Simulation summary

La₃Te₂S₂ (C2/m) by r2SCAN+rVV10 => La-5d N(E_F) per eV per La atom 0.75, La-4f N(E_F) per eV per La atom 0.13, Te-5s N(E_F) per eV per Te atom 0.001, Te-5p N(E_F) per eV per Te atom 0.058, S-3p N(E_F) per eV per S atom 0.052
AgZn2 (C2/m) by r²SCAN => Ag-4d N(E_F) per eV per Ag atom 0.037, Zn-3d N(E_F) per eV per Zn atom 0.005
Zr4SnC2Te (P-6m2) by r²SCAN => Zr-4d N(E_F) per eV per Zr atom 0.48, Sn-5s N(E_F) per eV per Sn atom 0.036, Sn-5p N(E_F) per eV per Sn atom 0.35, C-2p N(E_F) per eV per C atom 0.061, Te-5s N(E_F) per eV per Te atom 0.015, Te-5p N(E_F) per eV per Te atom 0.060
Ti₂Nb₅ (I4/mmm) by r²SCAN => Ti-3d N(E_F) per eV per Ti atom 1.33, Nb-4d N(E_F) per eV per Nb atom 1.14